Computed values

Compound; Symmetry; Theory; ΔE_f [eV atom⁻¹]
SnHg₄SeTe₄; Imm2; DFT-r2SCAN; -0.16